Calculations on tetragonal Cu<sub>8</sub>Y<sub>3</sub>PrP<sub>8</sub> in I4mm with PET-OMat-S (machine-learned potential) yield a ΔH<sub>f</sub> of -0.65 eV/atom.

With DFT (r2SCAN), we obtain for Hf substituting for Ga in α-AgGaO2 in R-3m (25% Hf) a lattice parameter a of 3.039 Å, a length of lattice vector c of 19.37 Å, an average distance from the dopant site to its 6 nearest neighbors of 2.081 Å and a relative change in volume per atom of 7.886 %.

With DFT (LDA), we obtain for the Zn<sub>Al</sub> defect (10-fold site) in delta-Al<sub>3</sub>FeSi<sub>2</sub> in Pbcn (1 in every 12 substituted) a DOS within ~0.4 eV of E<sub>F</sub> of 0.274 states/eV per atom.

Calculations on the (110) surface of ReGaSi in P4/nmm (9.0 Å film) with hybrid DFT (HSE06) (remark: doubtful: it includes the strain energy of another functional's geometry) yield a specific surface energy of 2.36 J m-2.

With hybrid DFT (HSE06), we obtain for trigonal VNbCSn in P-3m1 a DOS within ~0.4 eV of E<sub>F</sub> of 0.390 states/eV per atom.

With DFT (PBEsol), we obtain for triclinic ordered SbTeSe<sub>0.25</sub>S<sub>0.75</sub> in P1 an average distance from S to its 3 nearest neighbors of 2.672 Å.

With DFT (LDA), we obtain for tetragonal ordered Ga<sub>0.25</sub>Al<sub>0.75</sub>P<sub>0.5</sub>As<sub>0.5</sub> in P-4m2 a calculated largest spacing between adjacent energy levels near the Fermi level of 1.448 eV and a calculated electronic gap between occupied and empty levels of 1.448 eV.

Calculations on the Ni<sub>Mn</sub> defect (site 1 of 2) in tetragonal Co<sub>4</sub>Mn<sub>3</sub>Si in I4/mmm (1 in every 12 substituted) with vdW-DF2 (remark: doubtful: it includes the strain energy of another functional's geometry) yield an energy of substitution of 0.53 eV.

With rev-vdW-DF2, we obtain for the neutral Y<sub>Ge</sub> defect (site 2 of 3) in tetragonal GaCu<sub>3</sub>Y<sub>2</sub>Ge<sub>4</sub> in P-4m2 (cell size N<sub>atoms</sub> = 30) a DOS within ~0.4 eV of E<sub>F</sub> of 0.363 states/eV per atom.

With DFT (r2SCAN), we obtain for Fe5Al6 in Immm a net magnetic moment μ of 0.67 μ_B/atom.

With rMS-RPBEl, we obtain for the neutral Se<sub>S</sub> defect (site 1 of 2) in rhombohedral PtY<sub>8</sub>Se<sub>3</sub>S<sub>4</sub> in R-3m (64-atom cell, μ<sub>i</sub> = μ<sub>i</sub>(pure element)) (remark: doubtful: it includes the strain energy of another functional's geometry) an E<sub>form</sub> of 0.25 eV.

With DFT (r2SCAN), we obtain for orthorhombic FeLa<sub>2</sub>Ge<sub>4</sub> in Amm2 (remark: doubtful) a bulk modulus B<sub>0</sub> of 73 GPa.